DFT results

At the r2SCAN+rVV10 level, the reaction Zn-O-H* + HfCl4 → Zn-O-HfCl3* + HCl (next cycle's ligand exchange; following O-H* + ZnMe2 → O-ZnMe* + CH4 and then O-ZnMe* + H2O → O-Zn(OH)* + CH4; the grafted Zn is bonded to one O and one OH of the surface) on hydroxylated α-cristobalite SiO$_2$(101) with 4.9 single silanols per nm² (1.63 nm² cell) shows a Hf-O internuclear distance across the new bond in the optimized product structure of 1.84 Å.